Simulation summary

At the PBE+D2 level, trigonal SiNb2N3 in P-3m1 (remark: doubtful: it includes the strain energy of another functional's geometry) shows a ΔH_f of -0.81 eV per atom.
According to DFT-LDA, Pb2GeSe3 in P-3m1 has a ΔH_f of -0.40 eV per atom.
At the SCAN level, InGaN2 in P3m1 (remark: doubtful: it includes the strain energy of another functional's geometry) shows a ΔH_f of -0.25 eV per atom.
At the DFT (PBE) level, La4P2Te3 in P-6m2 shows a ΔH_f of -1.00 eV per atom.
At the PW91 level, hexagonal NaGeN in P6_3mc (remark: doubtful: it includes the strain energy of another functional's geometry) shows a ΔH_f of -0.17 eV per atom.
According to PW91, monoclinic ordered PtIrGe0.5Si1.5 in Pm (remark: doubtful: it includes the strain energy of another functional's geometry) has a ΔH_f of -0.63 eV per atom.
According to MACE-MPA-0 (machine-learned potential), orthorhombic MgLi2P in Pnma has a ΔH_f of -0.53 eV per atom.
At the DFT-LDA level, trigonal In2B4N5P in P3m1 (remark: doubtful: it includes the strain energy of another functional's geometry) shows a ΔH_f of 0.17 eV per atom.
At the LAK level, orthorhombic WRuIr2O8 in Pmmm (remark: doubtful: it includes the strain energy of another functional's geometry) shows a ΔH_f of -1.42 eV per atom.
At the DFT (PBEsol) level, monoclinic Ag2BaSnS4 in C2/m shows a ΔH_f of -0.65 eV per atom.
According to DFT (PBEsol), NaCuTiN2 in P-4m2 has a ΔH_f of -0.66 eV per atom.
According to PET-OMat-S (machine-learned potential), monoclinic Sc2InN3 in C2/m has a ΔH_f of -1.20 eV per atom.